Simulation summary

Compound; Symmetry; System; Theory; Vacuum work function [eV]
Ga2Ir2La(100); P4/nmm; 6.4 Å film; BLYP; 3.41